Simulation summary

[r2SCAN] HfC (Fm-3m), stretched along [110], otherwise unconstrained (remark: past the first instability in r2SCAN): lateral strain normal to both the tensile axis and [001] at 17.5% elongation = -2.1 %, lateral strain normal to both the tensile axis and [001] at 20% elongation = -2.3 %, lateral strain normal to both the tensile axis and [001] at 22.5% elongation = -2.4 %, lateral strain normal to both the tensile axis and [001] at 25% elongation = -2.6 %, lateral strain normal to both the tensile axis and [001] at 27.5% elongation = -2.9 %, lateral strain normal to both the tensile axis and [001] at 30% elongation = -3.1 %
[r2SCAN] Ge3N4 (P63/m), β-Si3N4 structure, uniaxial tensile stress along [0001]: ε_trans along [2-1-10] at ε_axial = +1% = -0.2 %, ε_trans along [2-1-10] at ε_axial = +2.5% = -0.5 %, ε_trans along [2-1-10] at ε_axial = +5% = -1.0 %, ε_trans along [2-1-10] at ε_axial = +7.5% = -1.5 %, ε_trans along [2-1-10] at ε_axial = +10% = -2.0 %, ε_trans along [2-1-10] at ε_axial = +12.5% = -2.6 %
[r²SCAN+rVV10] BN (P63/mmc), layered hexagonal form, [2-1-10] tension, lateral stresses zero (remark: past the first instability in r2SCAN+rVV10): lateral strain normal to both the tensile axis and [0001] at 25% elongation = -3.7 %, lateral strain normal to both the tensile axis and [0001] at 27.5% elongation = -3.9 %, lateral strain normal to both the tensile axis and [0001] at 30% elongation = -4.1 %, lateral strain normal to both the tensile axis and [0001] at 32.5% elongation = -4.2 %, lateral strain normal to both the tensile axis and [0001] at 35% elongation = -4.4 %, lateral strain normal to both the tensile axis and [0001] at 37.5% elongation = -4.5 %
[r2SCAN] InAs (F-43m), constant hydrostatic P = −2 GPa, tension ∥ [111], other σij relaxed, σ and ε referenced to the state under P alone: ε_trans along [1-10] at ε_axial = +1% = -0.2 %, ε_trans along [1-10] at ε_axial = +2.5% = -0.4 %, ε_trans along [1-10] at ε_axial = +5% = -0.8 %, ε_trans along [1-10] at ε_axial = +7.5% = -1.1 %, ε_trans along [1-10] at ε_axial = +10% = -1.3 %, ε_trans along [1-10] at ε_axial = +12.5% = -1.4 %
[r2SCAN] SiC (F-43m), under a constant hydrostatic tension of 2 GPa, in tension along [100], other stresses relaxed, stress and strain counted from the hydrostatic state: lateral strain normal to both the tensile axis and [010] at 30% elongation = -1.2 %, lateral strain normal to both the tensile axis and [010] at 32.5% elongation = -0.9 %, lateral strain normal to both the tensile axis and [010] at 35% elongation = -0.8 %, lateral strain normal to both the tensile axis and [010] at 37.5% elongation = -0.6 %, lateral strain normal to both the tensile axis and [010] at 40% elongation = -0.7 %
[r2SCAN] NiAl3 (Pnma), cementite-type structure, axes c < a < b, in tension along [100], other stresses relaxed: ε_trans along [010] at ε_axial = +15% = -2.8 %
[r2SCAN] NbAl3 (I4/mmm), D022 structure, under a constant hydrostatic tension of 2 GPa, in tension along [100], other stresses relaxed, stress and strain counted from the hydrostatic state (remark: past the first instability in r2SCAN): lateral strain normal to both the tensile axis and [010] at 15% elongation = 0.0 %, lateral strain normal to both the tensile axis and [010] at 15.7% elongation = 0.3 %, lateral strain normal to both the tensile axis and [010] at 16.2% elongation = 0.5 %, lateral strain normal to both the tensile axis and [010] at 16.9% elongation = 0.7 %, lateral strain normal to both the tensile axis and [010] at 17.5% elongation = 1.4 %
[r2SCAN] TiAl (P4/mmm), CuAu-type (L1_0), uniaxial-stress compression along [001] (remark: past the first instability in r2SCAN): [100] lateral strain at a longitudinal compressive strain of 12% = 5.1 %, [100] lateral strain at a longitudinal compressive strain of 14% = 6.3 %
[r2SCAN] BAs (F-43m), stretched along [211], otherwise unconstrained: ε_trans along [01-1] at ε_axial = +15% = -1.0 %, ε_trans along [01-1] at ε_axial = +16.2% = -1.1 %, ε_trans along [01-1] at ε_axial = +17.5% = -1.1 %, ε_trans along [01-1] at ε_axial = +18.1% = -1.1 %, ε_trans along [01-1] at ε_axial = +18.8% = -1.1 %, ε_trans along [01-1] at ε_axial = +20% = -1.1 %
[r2SCAN] W (Im-3m), ordered alloy with Pt on 1 of 16 W sites, charge-neutral W15Pt cell with Pm-3m symmetry, uniaxial tensile loading along [100], all other stress components relaxed to zero: ε_trans along [010] at ε_axial = +1% = -0.3 %, ε_trans along [010] at ε_axial = +2.5% = -0.8 %, ε_trans along [010] at ε_axial = +5% = -1.5 %, ε_trans along [010] at ε_axial = +7.5% = -2.3 %, ε_trans along [010] at ε_axial = +10% = -3.2 %, ε_trans along [010] at ε_axial = +12.5% = -4.1 %
[r2SCAN] GaSb (F-43m), under a constant hydrostatic pressure of 8 GPa, in tension along [111], other stresses relaxed, stress and strain counted from the hydrostatic state: lateral strain normal to both the tensile axis and [1-10] at 15% elongation = -3.0 %, lateral strain normal to both the tensile axis and [1-10] at 17.5% elongation = -3.5 %, lateral strain normal to both the tensile axis and [1-10] at 20% elongation = -4.3 %, lateral strain normal to both the tensile axis and [1-10] at 22.5% elongation = -5.0 %, lateral strain normal to both the tensile axis and [1-10] at 25% elongation = -6.3 %
[r2SCAN] Mo (Im-3m), ordered alloy with Cd on 1 of 16 Mo sites, neutral Mo15Cd cell of symmetry Pm-3m, in tension along [100], other stresses relaxed: ε_trans along [010] at ε_axial = +1% = -0.3 %, ε_trans along [010] at ε_axial = +2.5% = -0.7 %, ε_trans along [010] at ε_axial = +5% = -1.4 %, ε_trans along [010] at ε_axial = +7.5% = -2.1 %, ε_trans along [010] at ε_axial = +10% = -2.9 %, ε_trans along [010] at ε_axial = +11.2% = -3.3 %
[r2SCAN] BaTiO3 (P4mm), tetragonal perovskite, uniaxial tension along [101], other stresses relaxed (remark: in r2SCAN the structure is unstable, or nearly so, even before it's strained): ε_trans along [010] at ε_axial = +1% = -0.4 %, ε_trans along [010] at ε_axial = +1.38% = -0.5 %, ε_trans along [010] at ε_axial = +1.75% = -0.7 %, ε_trans along [010] at ε_axial = +2.5% = -1.0 %, ε_trans along [010] at ε_axial = +5% = -2.0 %, ε_trans along [010] at ε_axial = +7.5% = -3.0 %
[r2SCAN] Ru (P63/mmc), ordered alloy with As on 1 of 16 Ru sites, neutral Ru15As supercell, space group P-6m2, uniaxial tension along [0001], all other stress components relaxed (remark: run without spin, though a magnetic state lies lower at the highest stress): ε_trans along [2-1-10] at ε_axial = +11.1% = -2.1 %, ε_trans along [2-1-10] at ε_axial = +12.5% = -2.4 %, ε_trans along [2-1-10] at ε_axial = +15% = -2.8 %
[r2SCAN] TiO2 (P42/mnm), rutile-type structure, in tension along [100], other stresses relaxed (remark: past the first instability in r2SCAN): lateral strain normal to both the tensile axis and [010] at 17.5% elongation = -2.6 %, lateral strain normal to both the tensile axis and [010] at 20% elongation = -2.8 %, lateral strain normal to both the tensile axis and [010] at 22.5% elongation = -3.1 %, lateral strain normal to both the tensile axis and [010] at 25% elongation = -3.3 %, lateral strain normal to both the tensile axis and [010] at 27.5% elongation = -3.4 %, lateral strain normal to both the tensile axis and [010] at 30% elongation = -3.6 %
[r2SCAN] BaSnO3 (Pm-3m), cubic perovskite, ideal tensile test along [100], cell free to relax under zero stress in the other components (remark: past the first instability in r2SCAN): ε_trans along [010] at ε_axial = +22.5% = -3.6 %, ε_trans along [010] at ε_axial = +25% = -3.8 %, ε_trans along [010] at ε_axial = +27.5% = -4.0 %, ε_trans along [010] at ε_axial = +30% = -4.2 %
[r2SCAN] Cu (Fm-3m), ordered alloy with Zr on 1 of 16 Cu sites, neutral Fmmm Cu15Zr cell, [110] uniaxial tensile loading, all other stresses relaxed to zero: ε_trans along [001] at ε_axial = +7.5% = -8.1 %, ε_trans along [001] at ε_axial = +10% = -13.3 %
[r2SCAN] ZnO (P63mc), B4 phase, fixed isotropic pressure 4 GPa, tensile axis [2-1-10], all other stresses relaxed, hydrostatic state as the reference for stress and strain: lateral strain normal to both the tensile axis and [0001] at 1% elongation = -0.5 %, lateral strain normal to both the tensile axis and [0001] at 2.5% elongation = -1.3 %, lateral strain normal to both the tensile axis and [0001] at 5% elongation = -2.6 %, lateral strain normal to both the tensile axis and [0001] at 7.5% elongation = -4.1 %, lateral strain normal to both the tensile axis and [0001] at 10% elongation = -5.6 %, lateral strain normal to both the tensile axis and [0001] at 12.5% elongation = -7.2 %
[r2SCAN] ZrO2 (P42/nmc), tetragonal structure, uniaxial tension along [100], other stresses relaxed (remark: past the first instability in r2SCAN): ε_trans along [010] at ε_axial = +32.5% = -10.8 %, ε_trans along [010] at ε_axial = +35% = -11.0 %, ε_trans along [010] at ε_axial = +37.5% = -11.2 %, ε_trans along [010] at ε_axial = +40% = -11.5 %
[r²SCAN+rVV10] SnO (P4/nmm), litharge structure, in tension along [001], other stresses relaxed: lateral strain normal to both the tensile axis and [100] at 1% elongation = -0.1 %, lateral strain normal to both the tensile axis and [100] at 2.5% elongation = -0.2 %, lateral strain normal to both the tensile axis and [100] at 5% elongation = -0.3 %, lateral strain normal to both the tensile axis and [100] at 5.6% elongation = -0.3 %, lateral strain normal to both the tensile axis and [100] at 6.2% elongation = -0.4 %, lateral strain normal to both the tensile axis and [100] at 7.5% elongation = -0.4 %
[r2SCAN] Ge (Fd-3m), ordered alloy with As on 1 of 16 Ge sites, neutral Ge15As supercell, space group F-43m, uniaxial tension along [111], all other stress components relaxed: ε_trans along [1-10] at ε_axial = +1% = -0.2 %, ε_trans along [1-10] at ε_axial = +2.5% = -0.5 %, ε_trans along [1-10] at ε_axial = +5% = -1.0 %, ε_trans along [1-10] at ε_axial = +7.5% = -1.2 %, ε_trans along [1-10] at ε_axial = +10% = -1.5 %, ε_trans along [1-10] at ε_axial = +12.5% = -1.7 %
[r2SCAN] Ni2Al3 (P-3m1), D5₁₃ structure, uniaxial tension along [0001], all other stress components relaxed: lateral strain normal to both the tensile axis and [2-1-10] at 1% elongation = -0.2 %, lateral strain normal to both the tensile axis and [2-1-10] at 2.5% elongation = -0.5 %, lateral strain normal to both the tensile axis and [2-1-10] at 5% elongation = -1.0 %, lateral strain normal to both the tensile axis and [2-1-10] at 7.5% elongation = -1.4 %, lateral strain normal to both the tensile axis and [2-1-10] at 10% elongation = -1.9 %, lateral strain normal to both the tensile axis and [2-1-10] at 12.5% elongation = -2.4 %
[r2SCAN] Ag (Fm-3m), stretched along [211], otherwise unconstrained (remark: past the first instability in r2SCAN): ε_trans along [01-1] at ε_axial = +10% = -2.7 %, ε_trans along [01-1] at ε_axial = +12.5% = -2.9 %, ε_trans along [01-1] at ε_axial = +15% = -3.2 %, ε_trans along [01-1] at ε_axial = +17.5% = -3.4 %, ε_trans along [01-1] at ε_axial = +20% = -3.5 %
[r²SCAN+rVV10] P (Cmce), A17 structure with a shortest and b longest, pulled along [100], remaining stresses zero: lateral strain normal to both the tensile axis and [010] at 15% elongation = -12.3 %, lateral strain normal to both the tensile axis and [010] at 17.5% elongation = -13.5 %, lateral strain normal to both the tensile axis and [010] at 20% elongation = -14.5 %
[r2SCAN] RuSi (Pm-3m), under a constant hydrostatic tension of 2 GPa, in tension along [100], other stresses relaxed, stress and strain counted from the hydrostatic state (remark: past the first instability in r2SCAN): ε_trans along [010] at ε_axial = +8.8% = -1.9 %, ε_trans along [010] at ε_axial = +10% = -2.3 %, ε_trans along [010] at ε_axial = +10.9% = -2.6 %, ε_trans along [010] at ε_axial = +12.5% = -3.2 %, ε_trans along [010] at ε_axial = +15% = -4.2 %
[r2SCAN] LiTaO3 (R3c), LiNbO3-type structure, in tension along [10-11], other stresses relaxed (remark: past the first instability in r2SCAN): ε_trans along [-12-10] at ε_axial = +10% = -1.7 %
[r2SCAN] Os (P63/mmc), stretched along [2-1-10], otherwise unconstrained: lateral strain normal to both the tensile axis and [0001] at 13.8% elongation = -3.7 %, lateral strain normal to both the tensile axis and [0001] at 15% elongation = -4.1 %
[r2SCAN] ScN (Fm-3m), stretched along [111], otherwise unconstrained (remark: past the first instability in r2SCAN): lateral strain normal to both the tensile axis and [1-10] at 40% elongation = -0.1 %, lateral strain normal to both the tensile axis and [1-10] at 42.5% elongation = 0.1 %, lateral strain normal to both the tensile axis and [1-10] at 45% elongation = -0.1 %
[r2SCAN] NbN (Fm-3m), under [110] uniaxial compressive stress (remark: in r2SCAN the structure is unstable, or nearly so, even before it's strained): [001] lateral strain at a longitudinal compressive strain of 7% = -0.3 %, [001] lateral strain at a longitudinal compressive strain of 8% = -0.7 %
[r²SCAN+rVV10] GaS (P63/mmc), β-GaS structure, uniaxial tensile stress along [0001] (remark: the structure may change to another form before the highest stress): lateral strain normal to both the tensile axis and [2-1-10] at 10% elongation = -0.2 %, lateral strain normal to both the tensile axis and [2-1-10] at 12.5% elongation = -0.2 %